Tb5HgSe4 (310) (space group No. 87) by r2SCAN+rVV10 => E_vac − EF 3.1 eV
LaPtSi2 (100) (space group No. 63) by DFT-r2SCAN => surface energy 1.4 J/m2